{"formula": "wurtzite AlN", "sg": "P63mc", "case": "vanadium (V, which isn't a vacancy) on Al's site, charge +2", "xc": "r²SCAN", "q_Bader(N) averaged over 4 atoms 1.8 Å from the defect center [e]": -1.95, "Bader atomic charge at a single N site (distance to defect centre: 3.1 Å) [e]": -2.39, "q_Bader(Al) averaged over 6 atoms 3.1 Å from the defect center [e]": 2.40, "q_Bader(Al) averaged over 4 atoms 3.2 Å from the defect center [e]": 2.40}
{"formula": "InGaZnO4", "sg": "P2/m", "case": "interstitial N, Ga and Zn ordered in rows, charge +3, atom: N with 2 O at 1.26 to 1.29 Å and 1 In at 2.33 Å, part of the defect", "xc": "r²SCAN", "ground-state partial charge on nitrogen from Bader analysis [e]": 0.53}
{"formula": "pristine β-Si3N4(10-10)", "case": "surface N atom (bonded to 3 Si; 2.0 Å below the adsorbate-free surface's top heavy atom; N-Si 1.74 to 1.77 Å) beside reacted HfCl4 (split into Cl2Hf (on N and Si) and 2 × Cl (on Si)), surface concentration Γ = 0.76 nm⁻²", "xc": "r2SCAN on r2SCAN+rVV10 geometries", "remark": "other products may be lower", "initial-state Bader charge of N (no core hole) [e]": -2.31, "N Bader charge (core-hole state, incl. hole charge) [e]": -1.73}
{"formula": "α-cristobalite SiO2(101) surface with 4.9 single silanol groups per nm²", "case": "N atom (in C8H23HfN4; bonded to H, N and Hf; accepting an H bond from O) of the adsorbed product of the step O-Hf(NEtMe)3* + Me2NNH2 → O-Hf(NEtMe)2(NHNMe2)* + HNEtMe (earlier: Hf(NEtMe)4 binds at O-H and loses NEtMe as HNEtMe), surface concentration Γ = 0.61 nm⁻²", "xc": "r2SCAN on r2SCAN+rVV10 geometries", "remark": "the product may have lower forms", "initial-state Bader charge of N (no core hole) [e]": -0.94, "N Bader charge (core-hole state, incl. hole charge) [e]": -0.94, "core-hole-induced increase in the adsorbate's Bader electron count (overestimates CT)": 0.14}
{"formula": "surface-hydroxylated bixbyite-structured In2O3(111) bearing 3.4 bridge-bonded OH per nm²", "case": "N atom (in C9H24HfN3; bonded to 2 C and Hf, and to In of the surface) of the adsorbed product of the step O-H* + Hf(NEtMe)4 → O-Hf(NEtMe)3* + HNEtMe, surface concentration Γ = 0.56 nm⁻²", "xc": "r2SCAN on r2SCAN+rVV10 geometries", "remark": "the product may have lower forms", "initial-state Bader charge of N (no core hole) [e]": -1.24, "N Bader charge (core-hole state, incl. hole charge) [e]": -1.20, "core-hole-induced increase in the adsorbate's Bader electron count (overestimates CT)": 0.27}
{"formula": "Ru(0001)-p(2×2)-O (θ = 1/4, hcp sites)", "case": "N atom (bonded to 2 C and Si) of intact adsorbed SiMe3(NEt2), surface concentration Γ = 0.99 nm⁻²", "xc": "r2SCAN on r2SCAN+rVV10 geometries", "remark": "the hole is probably overscreened in this small cell", "N Bader charge (core-hole state, incl. hole charge) [e]": -1.33, "core-hole-induced increase in the adsorbate's Bader electron count (overestimates CT)": 0.31}
{"formula": "bare NiSi(010), in the setting Pnma, whose b is the shortest axis", "case": "N atom (bonded to N, and to Si and Ni of the surface) of intact adsorbed N2O, coverage 0.89 per nm²", "xc": "r2SCAN on r2SCAN+rVV10 geometries", "remark": "the thin slab distorts; the surface is metastable, as it has a lower form; at best metastable, as a reacted form is lower; a bond of the surface opens", "initial-state Bader charge of N (no core hole) [e]": -0.93, "N Bader charge (core-hole state, incl. hole charge) [e]": -1.01, "core-hole-induced increase in the adsorbate's Bader electron count (overestimates CT)": 0.90}
{"formula": "hydroxylated monoclinic HfO2(-111) surface (2.3 terminal OH/nm², 2.3 bridging OH/nm²)", "case": "N atom (bonded to N) of intact adsorbed N2O, surface concentration Γ = 0.76 nm⁻²", "xc": "r2SCAN on r2SCAN+rVV10 geometries", "remark": "less sure, as electrons probably drifted into a level that the hole pulls down", "N Bader charge (core-hole state, incl. hole charge) [e]": -0.15, "core-hole-induced increase in the adsorbate's Bader electron count (overestimates CT)": 0.31}